{"compound": "KCu2H3P2O8F2", "space_group": "C2/m", "method": "r2SCAN+U", "antiferromagnetic-to-paramagnetic transition temperature [K]": 2.0, "mean-field ordering temperature [K]": 3.2, "asymptotic Curie temperature [K]": 0.83, "spin-wave bandwidth [meV]": 2.5, "maximum spin-wave velocity [km s⁻¹]": 0.70, "magnon velocity (minimum) [km s⁻¹]": 0.11}